Compound	System	Functional	Bond angle ∠(H–Si–I) [deg]	θ(I–Si–I) [deg]
gaseous SiHClI2	name: chlorodiiodosilane	ωB97X-D3(BJ)	109	110